Simulation summary

## Ti5Si3 (space group #193), gold dopant on a titanium site, the lowest of the inequivalent sites, rich limits set by the pure elements or spontaneous vacancies, ignoring other compounds
optB86b-vdW on r2SCAN geometries results
remark: not checked against measurements
Au impurity formation energy in the Ti-rich limit, referenced to bulk Au: 1.23 eV
Au impurity formation energy in the Si-rich limit, referenced to bulk Au: -0.01 eV

## non-crystalline InGaZnO4, one He atom, at one cell's lowest site, centred 2.49 Å from the nearest atom of the undisturbed glass, closest contact He to O 2.55 Å
rev-vdW-DF2 on r2SCAN+rVV10 geometries results
remark: not checked against measurements; a learned potential made the glass
energy of solution from the gas phase (negative if energetically favourable): 0.12 eV

## TaN (space group P-6m2), F trapped at a vacancy of N, F next to 6 Ta and 8 N, including the vacancy's formation, F taken from F2 gas, removed N referred to the pure element
PBEsol on rescaled r2SCAN geometries results
remark: not checked against measurements
heat of solution without zero-point correction: 3.01 eV
zero-point-corrected dissolution energy (zero-point term from r²SCAN): 3.04 eV

## Fe (space group Im-3m), N trapped at a vacancy, ferromagnetic, N next to 5 Fe, including the vacancy's formation, N taken from N2 gas
PBEsol on rescaled RPBE geometries results
remark: not checked against measurements
heat of solution without zero-point correction: 1.22 eV
dissolution energy with RPBE zero-point correction: 1.24 eV

## Cu (space group #225), substitutional lithium atom
optB86b-vdW on r2SCAN geometries results
remark: not checked against measurements
dissolution energy of Li, referenced to bulk Li: -0.14 eV

## an extra Ca atom in amorphous Si4O5N2, charge +2, Fermi level at mid-gap, mean over cells' lowest sites
DD-PBE0 on r2SCAN geometries results
remark: not checked against measurements; a learned potential made the glass
solution energy (atomic Ca reference): -3.80 eV

## RuAl (space group #221), copper dopant on an aluminum site
optB86b-vdW on r2SCAN geometries results
remark: not checked against measurements
E_sol(Cu), μ_Cu = E_bulk(Cu), μ_Al = E_bulk(Al): 2.24 eV

## NbN (space group #187), ruthenium dopant on a nitrogen site
RPBE on r2SCAN geometries results
remark: not checked against measurements; may not be converged with the cell's size
Ru impurity formation energy, referenced to bulk Ru and N2: 8.94 eV

## Al3Sc (space group #221), interstitial helium, most stable site, He next to 6 Al, He taken from He gas
PBEsol on rescaled r2SCAN geometries results
remark: not checked against measurements
heat of solution without zero-point correction: 2.78 eV
zero-point-corrected dissolution energy (zero-point term from r²SCAN): 2.88 eV

## hydrogenated amorphous carbon (a-C:H) with 36% H (modelled as C96H54), one CO2 molecule, at one cell's lowest site, centred 2.69 Å from the nearest atom of the undisturbed glass, closest contact O to H 2.46 Å
r2SCAN on r2SCAN+rVV10 geometries results
remark: not checked against measurements; the glass is a bond-switching model; for the intact gas, which may also react with the glass
energy of solution from the gas phase (negative if energetically favourable): -0.13 eV

## interstitial Li in amorphous Zr2Al2O7, charge 0, mean over cells' lowest sites
r2SCAN results
remark: not checked against measurements; a learned potential made the glass; charge or spin leaves the guest in some cells
dissolution energy relative to bulk Li: -0.82 eV
solution energy (atomic Li reference): -2.39 eV

## NiSi (space group #62), interstitial silver
RPBE on r2SCAN geometries results
remark: not checked against measurements; it pushes an atom of Ni off its site
dissolution energy of Ag, referenced to bulk Ag: 2.61 eV

## ZrB2 (space group #191), H trapped at a vacancy of Zr, H next to 1 B, including the vacancy's formation, H taken from H2 gas, removed Zr referred to the pure element
r2SCAN+rVV10 on rescaled r2SCAN geometries results
remark: not checked against measurements
heat of solution without zero-point correction: 5.61 eV
zero-point-corrected dissolution energy (zero-point term from r²SCAN): 5.70 eV

## MoN (space group Pnma), interstitial Ti
r2SCAN results
remark: not checked against measurements; the perfect host can distort, which makes this less sure
dissolution energy of Ti, referenced to bulk Ti: 5.53 eV

## TiSi2 (space group #70), gold dopant on a titanium site
optB86b-vdW on r2SCAN geometries results
remark: not checked against measurements
E_sol(Au), μ_Au = E_bulk(Au), μ_Ti = E_bulk(Ti): 2.96 eV

## organosilicate glass (SiCOH) with 25% of its bridges as Si-CH2-Si (Si32C16O48H32 model), one CO2 molecule, at one cell's lowest site, centred 3.02 Å from the nearest atom of the undisturbed glass, closest contact O to H 2.64 Å
rev-vdW-DF2 on r2SCAN+rVV10 geometries results
remark: not checked against measurements; the glass is a bond-switching model
energy of solution from the gas phase (negative if energetically favourable): -0.38 eV

## hydrogenated amorphous silicon nitride (a-SiN:H, 20 at.% H, Si44N62H26 supercell), one H2 molecule, at one cell's lowest site, centred 2.17 Å from the nearest atom of the undisturbed glass, closest contact H to H 2.12 Å
r2SCAN+rVV10 results
remark: not checked against measurements; the glass is a bond-switching model
energy of solution from the gas phase (negative if energetically favourable): -0.07 eV
ΔZPE of dissolution: 0.10 eV

## Zr (space group #194), O trapped at a vacancy, O next to 5 Zr, including the vacancy's formation, O taken from H2O with release of H2
r2SCAN+rVV10 on rescaled r2SCAN geometries results
remark: not checked against measurements; a site further from the vacancy may bind it more
heat of solution without zero-point correction: -1.26 eV
zero-point-corrected dissolution energy (zero-point term from r²SCAN): -1.50 eV

## Ni2Si (space group Pnma), F trapped at a vacancy of Si, F next to 10 Ni, including the vacancy's formation, F taken from F2 gas, removed Si referred to the pure element
RPBE on rescaled r2SCAN geometries results
remark: not checked against measurements
heat of solution without zero-point correction: 1.22 eV
zero-point-corrected dissolution energy (zero-point term from r²SCAN): 1.22 eV

## Sb_i in a-SiCN:H ([H] = 39 at.%), charge +3, Fermi level at mid-gap, mean over cells' lowest sites
DD-PBE0 on r2SCAN geometries results
remark: not checked against measurements; the glass is a bond-switching model; the glass settled further in some cells
solution energy (atomic Sb reference): 4.33 eV

## Al interstitial in hydrogenated amorphous silicon nitride (a-SiN:H, 20 at.% H), charge +2, Fermi level at mid-gap, mean over cells' lowest sites
HSE06 on r2SCAN geometries results
remark: not checked against measurements; the glass is a bond-switching model; charge or spin leaves the guest in some cells; the guest binds to a flaw of the glass in some cells
solution energy (atomic Al reference): -1.94 eV

## interstitial Sb in amorphous Si2N2O, charge -1, Fermi level at mid-gap, mean over cells' lowest sites
r2SCAN+rVV10 on r2SCAN geometries results
remark: not checked against measurements; a learned potential made the glass; the guest binds to a flaw of the glass in some cells; the glass settled further in some cells
dissolution energy relative to bulk Sb: 2.57 eV
solution energy (atomic Sb reference): -0.22 eV

## IrSi (space group #62), C trapped at a vacancy of Si, C next to 4 Ir, including the vacancy's formation, C taken from diamond, removed Si referred to the pure element
r2SCAN+rVV10 on rescaled r2SCAN geometries results
remark: not checked against measurements
heat of solution without zero-point correction: 4.23 eV

## V2N (space group #162), H trapped at a vacancy of N, the lowest of the inequivalent N sites, H next to 6 V, including the vacancy's formation, H taken from H2 gas, removed N referred to the pure element
r2SCAN+rVV10 on rescaled r2SCAN geometries results
remark: not checked against measurements
heat of solution without zero-point correction: 3.07 eV
zero-point-corrected dissolution energy (zero-point term from r²SCAN): 3.12 eV

## Al (space group #225), interstitial nitrogen, most stable site, N next to 4 Al, N taken from NH3 with release of H2
PBEsol on rescaled r2SCAN geometries results
remark: the same calculation in r2SCAN missed its lab check on heats of solution
heat of solution without zero-point correction: 0.36 eV
zero-point-corrected dissolution energy (zero-point term from r²SCAN): -0.04 eV

## interstitial Ca in amorphous InGaZnO4, charge +2, Fermi level at mid-gap, mean over cells' lowest sites
HSE06 on r2SCAN geometries results
remark: not checked against measurements; a learned potential made the glass
solution energy (atomic Ca reference): -8.13 eV

## amorphous SiO2 of low density, one NH3 molecule, at one cell's lowest site, centred 2.45 Å from the nearest atom of the undisturbed glass, closest contact N to Si 2.00 Å
r2SCAN on r2SCAN+rVV10 geometries results
remark: not checked against measurements; the glass is a bond-switching model
energy of solution from the gas phase (negative if energetically favourable): -0.82 eV

## Ta4N5 (space group #87), silver dopant on a tantalum site
r2SCAN results
remark: not checked against measurements
E_sol(Ag), μ_Ag = E_bulk(Ag), μ_Ta = E_bulk(Ta): 5.07 eV

## CoAl (space group #221), interstitial boron, most stable site, B next to 2 Co and 4 Al, B taken from α-rhombohedral B
r2SCAN+rVV10 on rescaled r2SCAN geometries results
remark: not checked against measurements; run without spin, though r2SCAN would give the crystal moments
heat of solution without zero-point correction: 3.49 eV

## In_i in a-SiCN:H ([H] = 39 at.%), charge 0, mean over cells' lowest sites
r2SCAN results
remark: not checked against measurements; the glass is a bond-switching model
dissolution energy relative to bulk In: 1.69 eV
solution energy (atomic In reference): -0.70 eV

## extra La atom in organosilicate glass (SiCOH) with one methyl group to three Si, charge +1, Fermi level at mid-gap, mean over cells' lowest sites
DD-PBE0 on r2SCAN geometries results
remark: not checked against measurements; the glass is a bond-switching model
solution energy (atomic La reference): -5.40 eV

## interstitial Zr in amorphous TaN, relaxed from the largest voids, mean over sites
RPBE on r2SCAN geometries results
remark: not checked against measurements; a learned potential made the glass
dissolution energy relative to bulk Zr: -0.82 eV